Computed values

Formula & Case & Theory & Remark & Result \\
\hline
the reaction Al(CH3)Cl2* → Al(CH3)Cl* + Cl* on Al/Ir-terminated IrAl(110) & - & harmonic transition-state theory on rev-vdW-DF2 & this method missed its lab check on barriers & log₁₀ of the forward rate constant k$_f$ (s⁻¹) at 200 °C 10.5; log₁₀ of the forward rate constant k$_f$ (s⁻¹) at 300 °C 11.0; log₁₀ of the forward rate constant k$_f$ (s⁻¹) at 400 °C 11.3; lg(k$_{rev}$/s⁻¹) at 300 °C, site-normalised, unit coverages 10.8; log10 of the reaction probability per gas-surface collision at 300 °C 0.0 \\
intermediate in the aqueous cleavage of the Si-Si bond of SiF3-SiH3 (a cluster model of silicon) by water & 3 further explicit waters, in pure water, associative path; at this point: adduct & ωB97M-V/SMD//B3LYP-D4 & - & Wiberg index of the scissile Si–Si bond to the leaving group 0.90; intrinsic atomic orbital partial charge on the central silicon atom 1.63 e; q$_{IAO}$(leaving Si) 0.30 e; Si-O Wiberg bond order (new bond) 0.67 \\
a-SiCN:H with 39 at.% H (modeled as Si$_{36}$N$_{22}$C$_{28}$H$_{54}$) & one NO molecule, at one cell's bottleneck, centred 2.06 Å from the nearest atom of the undisturbed glass, closest contact N to H 2.21 Å, at the transition state & r²SCAN+rVV10 & the glass is a bond-switching model; the search can miss sites where the gas takes an electron or reacts; the barrier is only a lower bound for its path; the top is approximate, as no saddle converged & highest harmonic eigenfrequency of the guest with the glass immobilised 1920 cm⁻¹; 2nd largest harmonic wavenumber of the guest species with the host immobilized 220 cm⁻¹; guest harm. vib. freq. (3rd highest, glass fixed) 150 cm⁻¹; 4th highest harmonic normal-mode frequency of the gas species with the glass network fixed 100 cm⁻¹; 5th highest harmonic normal-mode frequency of the gas species with the glass network fixed 70 cm⁻¹ \\
polar o-HfO$_2$ with 3.12% of the cations replaced by Ba and 1.56% of the O sites left vacant as compensation & clamped to the polar phase's (001) plane at +2% biaxial strain, in its own lowest orientation, one quasi-random Hf31BaO63 cell & DFT-LDA & not checked against measurements & shortest axis of the pseudocubic unit cell 4.920 Å; intermediate pseudocubic lattice constant 5.078 Å; largest pseudocubic lattice parameter 5.306 Å \\
amorphous InGaZnO_x (In/Ga/Zn molar ratio 3/2/1) & O atom (bonded to 2 In and 2 Ga; 3.46 Å from the defect) at interstitial H (charge +1; as a hydroxyl; nearest metals In at 2.5 Å, In at 2.7 Å, In at 2.7 Å, In at 2.9 Å and Ga at 2.9 Å) & r2SCAN meta-GGA & not checked against measurements; a learned potential made the glass; without the cell's charged background, about 0.2 eV higher per unit of positive charge; with the core hole its sign may differ & ΔE$_B$(O 1s, initial state) with respect to the pristine-film O average 0.77 eV; initial-state O 1s core-level binding energy shift relative to the same atom in the defect-free structure 0.05 eV \\
gaseous TiF2(NMe2)2 & name: bis(dimethylamido)difluorotitanium & ωB97M-V//ωB97X-D3(BJ) & not checked against measurements & vertical ionisation energy (VIE) 8.46 eV; IP_ad 7.70 eV; EA (adiabatic) 0.92 eV; vertical detachment energy of the anion 1.54 eV \\
As substitutional at the S site of freestanding single-layer 1T-ZrS$_2$ & - & r²SCAN+rVV10 + SOC & one charge is never the lowest in HSE06 (negative U); such values missed their lab check & ε(0/+) − E$_v$ 0.59 eV; donor ionization energy (0/+) 0.91 eV; ε(+1/0) vs. vacuum -6.17 eV; acceptor ionization energy (-/0) 0.55 eV; E$_c$ − ε(-/0) 0.94 eV; ε(0/-1) vs. vacuum -6.21 eV \\
gas-phase reaction SbH2(SH) → SbH2 + SH & - & PBE0-D3(BJ) & - & Sb-S internuclear distance to the outgoing ligand in the undissociated reactant 2.426 Å; total bond order to the leaving ligand (Wiberg-Mayer analysis) 0.96; relaxed bond stiffness (inverse compliance) of the bond being cleaved 186 N/m; net charge on the dissociating ligand in the undissociated reactant from Bader analysis -0.41 e; non-ZPE-corrected dissociation energy to fragments in their unrelaxed geometries 263 kJ/mol \\
a bilayer of H-MoSTe (S-Mo-Te from the bottom) on MoSe2 midway between AbA BaB and AbA CbC stacking & sites lettered from the bottom, anions in capitals, strained to a common lattice & rev-vdW-DF2 & not checked against measurements & potential step ΔV (upper minus lower vacuum) 1355.1 mV \\
initially unpassivated copper (111) surface with oxygen adsorbed to an areal density of 1.5 atoms/nm² & reaction 1/2 O2(g) → O(surface), 0.66 nm² cell & RPBE//r²SCAN+rVV10 & r2SCAN+rVV10 missed its lab check & coverage-averaged reaction energy, 0 → this coverage -1.15 eV \\
amorphous ternary oxide containing gallium and zinc in a mole ratio of 1 to 2 & Zn atom (with a share of the trapped electrons; neighbours O at 2.08, 2.10, 2.14 and 2.20 Å; nearest metal Zn at 2.52 Å; 4.44 Å from the defect) at interstitial H (charge -1; as a hydroxyl; nearest metals Ga at 2.4 Å, Zn at 2.5 Å, Zn at 2.5 Å, Zn at 2.6 Å and Zn at 3.0 Å) & r2SCAN meta-GGA & such values missed their lab check; a learned potential made the glass; it may ionize in a larger cell; metals trap two of the electrons, and in HSE06 such forms are almost never as stable as charge +1 & QCC C_Q for Zn-67 16.9 MHz; asymmetry η$_Q$ of the quadrupole coupling tensor 0.43 \\
monoclinic HfO$_2$ & Br$_\text{O}$, charge +3, on the O site with 3 Hf at 2.04 to 2.14 Å & r2SCAN meta-GGA & - & Bader charge of one O atom 4.2 Å from the defect center -1.31 e; Bader charge of one O atom 4.3 Å from the defect center -1.32 e \\